Compound, Symmetry, Case, Functional, Remark, ¹⁷⁷Hf isotropic hyperfine parameter a_iso [MHz], Dipolar ¹⁷⁷Hf hyperfine coupling constant T (A∥ = a_iso + 2T) [MHz]
monoclinic HfO2, P21/c, "Cr on Hf's site, charge -2, spin 2, about C1 symmetry, nucleus: Hf with 7 O at 2.04 to 2.28 Å, 3.48 Å from the atom with the most spin, mean of 2 alike", PBEsol on HSE06 geometries, hardly checked against measurements for such a metal; the isotropic part lacks core polarization, 2.03, 0.10